Computed values

We ran PBEsol on Ge3N4 (space group P31c) (-0.75% uniaxial strain along [1-100]) and found that its total energy per atom referenced to zero strain is 0.551 meV atom⁻¹ and its uniaxial normal stress (compression negative) is -1.796 GPa.